Simulation summary

* AlSn<sub>3</sub>Cu<sub>2</sub> (Fmm2): HSE06 hybrid DFT (remark: without LO-TO splitting) highest-frequency Γ mode without LO–TO splitting 171 1/cm
* B2 CoAl (Pm-3m), +3% biaxial strain in the (111) plane: AM05 DOS within ~0.2 eV of E<sub>F</sub> 0.550 states/eV per atom, Fermi velocity averaged over the Fermi surface 2.902 10⁵ m/s, energy relative to the unstrained structure 26.60 meV per atom, half-trace of the in-plane stress tensor (compression negative) 12.01 GPa
* rutile SnO2 (P42/mnm), +2.4% uniaxial strain along [100]: HSE06 hybrid DFT computed smallest direct gap 2.822 eV; vs measured: unstrained SnO2 (rutile, P42/mnm): band gap 3.5 eV
* c-Zr3N4 (I-43d), +0.5% biaxial strain in the (110) plane: DD-RSH-CAM computed energy gap 1.52 eV; vs measured: unstrained Zr3N4 (cubic (c-Zr3N4), I-43d): band gap 1.6 eV
* Mg<sub>3</sub>NiSc<sub>4</sub> (Im-3m): r2SCAN meta-GGA V/N 20.9 Å³ per atom
* Li<sub>2</sub>AgAuZrS<sub>4</sub> (I222): DFT (PBEsol) polycrystalline transverse sound velocity 1.933 km s⁻¹, elastic Debye temperature θ<sub>D</sub> 231.2 K
* Ta<sub>2</sub>Si (ditantalum silicide) (I4/mcm): MACE-MPA-0 (machine-learned potential) V/N 16.2 Å³ per atom
* MoPt<sub>2</sub>Au<sub>2</sub> (P-3m1), [1-100] axis strained uniaxially by +1%: MACE-MPA-0 (machine-learned potential) energy relative to the unstrained structure 0.761 meV per atom, uniaxial stress σ (positive in tension) 1.472 GPa
* MgNi<sub>2</sub>Al (P4/mmm): DFT (PBEsol) E<sub>form</sub> -0.42 eV/atom
* Sr<sub>2</sub>ZnI<sub>6</sub> (C2/m): HSE06 hybrid DFT computed smallest direct gap 3.057 eV, m<sub>h</sub>* (harmonic average over directions) 1.246 m_e
* Fe<sub>3</sub>IrN (Pm-3m): HSE06 hybrid DFT computed energy gap 0.00 eV
* Rb<sub>2</sub>AsCl<sub>5</sub> (I4mm): DFT-LDA E<sub>form</sub> -1.58 eV/atom
* Ga<sub>2</sub>AsBi (I-42d): r2SCAN meta-GGA mass density 6.514 g/cm^3, average nearest-neighbour interatomic distance 2.542 Å, cell length a 6.016 Å, lattice constant c 11.93 Å, average of the 4 shortest interatomic distances from the Ga site 2.603 Å
* LiVSeS<sub>2</sub> (Cm): HSE06 hybrid DFT highest zone-center phonon frequency of the computed cell 528.4 1/cm, mixing enthalpy with respect to Cm LiVSe<sub>3</sub> and Cm LiVS<sub>3</sub> -7.542 meV per atom
* PtPd<sub>2</sub> (Cmcm), [001] axis strained uniaxially by -3%: DFT (PBEsol) V/N 14.6 Å³ per atom
* CaBr<sub>2</sub> (calcium dibromide) (Fm-3m): DFT (PBEsol) ν<sub>H</sub> 0.365
* Mg5S4Se (I4/mmm): SG4 computed smallest direct gap 2.639 eV
* ordered Ge<sub>0.2</sub>Si<sub>0.8</sub> (I-4m2): GW (G0W0@r2SCAN) computed energy gap 1.14 eV; vs measured: Ge0.2Si0.8 (alloy, amorphous): optical gap 1.62 eV (film, hydrogenated (a-Si1-xGex:H), glow discharge)
* RbTaN2 (R-3m): r2SCAN meta-GGA electron effective mass 0.47 m_e
* BiSbAs<sub>2</sub> (R3m): rVV10 (remark: without LO-TO splitting) highest-frequency Γ mode without LO–TO splitting 201 1/cm
* TaNbCo2Ge2 (P-4m2): DD-r2SCANH+SOC computed energy gap 1.54 eV
* SrMg<sub>3</sub>Cu<sub>2</sub> (P6/mmm), lattice parameters set to SrMg<sub>3</sub>Ag<sub>2</sub> values: HSE12 DOS within ~0.2 eV of E<sub>F</sub> 0.415 states/eV per atom
* Cs2RuClBr5 (I4mm): HSE06 hybrid DFT (remark: doubtful) computed energy gap 1.61 eV
* ordered Mg<sub>0.25</sub>Hg<sub>0.75</sub>Se<sub>0.25</sub>Te<sub>0.5</sub>S<sub>0.25</sub> (Pm): DFT (PBEsol) (remark: without LO-TO splitting) highest-frequency Γ mode without LO–TO splitting 338 1/cm
* Y<sub>2</sub>ZnFe<sub>3</sub> (R-3m): rVV10 net magnetization 0.67 Bohr magnetons per atom
* Nb<sub>2</sub>CSb MAX phase (P6<sub>3</sub>/mmc): MS1 DOS within ~0.2 eV of E<sub>F</sub> 0.552 states/eV per atom
* ordered Cd<sub>0.4</sub>Zn<sub>0.6</sub>S<sub>0.6</sub>Se<sub>0.4</sub> (R3m): PET-MAD-S 1.6 (machine-learned potential) lowest optical-branch frequency at the BZ center (negative for an imaginary mode) 27.02 1/cm
* MnPd<sub>2</sub>Pb (Fm-3m), +1.2% equibiaxial strain in (001): DFT (PBEsol) DOS within ~0.2 eV of E<sub>F</sub> 0.498 states/eV per atom, Fermi velocity averaged over the Fermi surface 6.077 10⁵ m/s, spin polarization ratio near the Fermi energy -9.41 %, maximum spin magnetic moment on a single atom 4.030 μ_B, energy relative to the unstrained structure 0.470 meV per atom, half-trace of the in-plane stress tensor (compression negative) 0.373 GPa
* Zr<sub>2</sub>N<sub>2</sub>O (C2/m): DFT (PBEsol) V/N 13.7 Å³ per atom
* MgCdHgSe<sub>3</sub> (P3m1): HSE06@PBE computed energy gap 1.09 eV
* Zr<sub>4</sub>RuRh (P4/mmm): HSE12s computed energy gap 0.00 eV
* Ga<sub>4</sub>BP<sub>5</sub> (I-4m2): r2SCAN meta-GGA E<sub>form</sub> -0.37 eV/atom